## AlRhRuGe [F$\bar{4}$3m, cubic]
DFT (r2SCAN) results
calculated band gap: 0.0 eV

## UAs [Pm$\bar{3}$m, cubic]
DFT (r2SCAN) results
avg. Bader vol. (U): 21.5 Å³
avg. Bader vol. (As): 22.9 Å³

## Sr2PdPt3Al4 [P-4m2]
DFT (r2SCAN) results
average volume per atom: 20 A^3/atom

## Zn2PAt [I-42d]
r2SCAN+rVV10 results
average volume per atom: 26 A^3/atom

## ZnAs [P$\bar{1}$, triclinic]
DFT (r2SCAN) results
DOS at the Fermi level: 0.042 per eV per atom

## In$_2$ZnIr$_2$ [C2/c, monoclinic]
DFT (r2SCAN) results
imaginary part of the dielectric constant due to interband transitions at 3 eV: 12
imaginary part of the dielectric constant due to interband transitions at 5 eV: 11

## Sn$_5$P$_6$O$_{24}$ [R$\bar{3}$, rhombohedral]
DFT (r2SCAN) results
formation energy per atom: -2.2 eV/atom

## MoP2 [Cmc21]
DFT (r2SCAN) results
L*: 75
a* coordinate in CIELAB color space: -1
b* coordinate in CIELAB colour space: 1
C* (CIELAB color): 1

## HfCoRu2C [P4/mmm]
DFT (r2SCAN) results
saturation magnetic polarisation J$_s$: 0.21 T
spin polarisation at the Fermi level: -45 %

## Rh$_2$YLa [P4/mmm, tetragonal]
DFT (r2SCAN) results
electric field gradient V$_{zz}$ at Rh: 2.27 ×10²¹ V/m²
η$_Q$(Rh): 0.00

## BaNi2As2 [C2/c]
DFT (r2SCAN) results
reflectance at a wavelength of 450 nm: 33 %
reflectance at a wavelength of 550 nm: 41 %
reflectance at a wavelength of 633 nm: 50 %
reflectance at a wavelength of 650 nm: 51 %

## Zr$_6$CoBr$_{15}$ [Im$\bar{3}$m, cubic]
r2SCAN+rVV10 results
average volume per atom: 28 A^3/atom